Simulation summary

1. Ti2NbAu (P4/mmm, #123): DFT (r2SCAN) EFG tensor eigenvalue Vzz for Au -29.5 ×10²¹ V/m², EFG asymmetry parameter η at the Au site 0.00, Au quadrupolar coupling constant CQ (absolute value) 390 MHz, position of the highest-frequency peak in the gold NQR spectrum 195 MHz
2. HfV2Pd9 (P4/mmm, #123): DFT (r2SCAN) EFG tensor eigenvalue Vzz for V -0.28 ×10²¹ V/m², EFG asymmetry parameter η at the V site 0.00
3. K2Tl2OsO6 (C2/m, #12): DFT (r2SCAN) EFG tensor eigenvalue Vzz for Os 19.7 ×10²¹ V/m², EFG asymmetry parameter η at the Os site 0.37, Os quadrupolar coupling constant CQ (absolute value) 409 MHz, position of the highest-frequency peak in the osmium NQR spectrum 209 MHz
4. Pt3CuAu2 (P-3m1, #164): DFT (r2SCAN) EFG tensor eigenvalue Vzz for Au -0.62 ×10²¹ V/m², EFG asymmetry parameter η at the Au site 0.00
5. Y4AuPSe2 (P2/m, #10): DFT (r2SCAN) EFG tensor eigenvalue Vzz for Au 16.3 ×10²¹ V/m², EFG asymmetry parameter η at the Au site 0.49, Au quadrupolar coupling constant CQ (absolute value) 215 MHz, position of the highest-frequency peak in the gold NQR spectrum 112 MHz
6. BaY2Mg9 (R-3m, #166): DFT (r2SCAN) EFG tensor eigenvalue Vzz for Y 1.41 ×10²¹ V/m², EFG asymmetry parameter η at the Y site 0.00
7. BaIrSn2Ge (I4mm, #107): DFT (r2SCAN) EFG tensor eigenvalue Vzz for Ir -1.78 ×10²¹ V/m², EFG asymmetry parameter η at the Ir site 0.00
8. Ta3Mo2Au (P4/mmm, #123): DFT (r2SCAN) EFG tensor eigenvalue Vzz for Au -15.6 ×10²¹ V/m², EFG asymmetry parameter η at the Au site 0.00
9. La2IrSi3 (Fmmm, #69): DFT (r2SCAN) EFG tensor eigenvalue Vzz for Ir 46.7 ×10²¹ V/m², EFG asymmetry parameter η at the Ir site 0.07, Ir quadrupolar coupling constant CQ (absolute value) 922 MHz, position of the highest-frequency peak in the iridium NQR spectrum 462 MHz
10. CoPtTe4 (C2/m, #12): r2SCAN+rVV10 EFG tensor eigenvalue Vzz for Pt 7.12 ×10²¹ V/m², EFG asymmetry parameter η at the Pt site 0.14
11. Hg2SnGeAs4 (I-4), 119Sn Mössbauer spectrum: r2SCAN+rVV10 EFG tensor eigenvalue Vzz for Sn -0.57 ×10²¹ V/m²
12. Mn3Pt (I4/mmm, #139): DFT (r2SCAN) EFG tensor eigenvalue Vzz for Pt -9.97 ×10²¹ V/m², EFG asymmetry parameter η at the Pt site 0.26